Computed values

GaSnSr₂Si in Pm, monoclinic was studied in r2SCAN, where its softest optical mode frequency at q = 0 (negative if unstable) equals 79.95 cm⁻¹. Within PBEsol, half-Heusler RhScTe (+0.75% biaxial strain in the (001) plane) is found to have a softest optical mode frequency at q = 0 (negative if unstable) of 174.1 cm⁻¹. Mg4BiSbN6 in Cm was studied in r2SCAN, where its softest optical mode frequency at q = 0 (negative if unstable) equals 115.8 cm⁻¹, its one-third of the trace of the high-frequency dielectric tensor equals 5.764 and its static refractive index n(0) averaged over directions equals 2.401. Within PBEsol, ScZn2SbO6 in R3 is found to have a softest optical mode frequency at q = 0 (negative if unstable) of 99.55 cm⁻¹, a one-third of the trace of the high-frequency dielectric tensor of 4.706, a static refractive index n(0) averaged over directions of 2.169 and a birefringence (ne − no) of -0.035. Within HSE06, RuGe in P6/mmm, hexagonal (on the lattice of FeGe) is found to have a softest optical mode frequency at q = 0 (negative if unstable) of -111.3 cm⁻¹. PtAg3 in Pm-3m (+1% uniaxial strain along [111]) was studied in PET-OMAD-S (machine-learned potential), where its softest optical mode frequency at q = 0 (negative if unstable) equals 111.9 cm⁻¹. AlGa₂NAs₂ in I-4m2, tetragonal was studied in PET-OMat-S (machine-learned potential), where its softest optical mode frequency at q = 0 (negative if unstable) equals 76.52 cm⁻¹. YCu2P2 in P-3m1 was studied in PET-MAD-S 1.6 (machine-learned potential), where its softest optical mode frequency at q = 0 (negative if unstable) equals 105.1 cm⁻¹.